Crystal, Case, Theory, Remark, Result
"thermal ALD of TaN on N-terminated ε-TaN(10-11) from TaCl5, then (CH3)3CNH2", "doses: 10 Pa for 2 s then 100 Pa for 10 s, with 5 s purges", a mean-field microkinetic model on RPBE//rev-vdW-DF2 (worse than guessing on published processes), "this model missed its lab check; the model lacks some of a nitride's states, so a lack of growth may be false; etching; that may be false, as this functional puts deposition too far uphill; etching may be this functional's error", net N loading per cycle at T = 400 °C -0.63 atoms/nm²; net Ta loading per cycle at T = 400 °C -0.63 atoms/nm²
"thermal ALD of TiN on N/Ti-terminated TiN(100) from TiBr4, then N2H4", "doses: 10 Pa for 2 s then 100 Pa for 10 s, with 5 s purges", a mean-field microkinetic model on rev-vdW-DF2 (worse than guessing on published processes), "this model missed its lab check; the model lacks some of a nitride's states, so a lack of growth may be false; whether it grows is reversed if a metal atom can join or leave the film with one halogen; no growth of TiN; that may be false, as this functional puts deposition too far uphill", net N loading per cycle at T = 100 °C 0.00 atoms/nm²; net Ti loading per cycle at T = 100 °C 0.00 atoms/nm²; net N loading per cycle at T = 200 °C 0.00 atoms/nm²; net Ti loading per cycle at T = 200 °C 0.00 atoms/nm²; net N loading per cycle at T = 300 °C 0.00 atoms/nm²; net Ti loading per cycle at T = 300 °C 0.00 atoms/nm²